Computed values

| crystal | space group | system | functional | mean lateral strain ε_lat [%] |
|---|---|---|---|---|
| SnGe5N8 | R-3m | +2% uniaxial strain along [1-100] | DFT-PBE | -0.390 |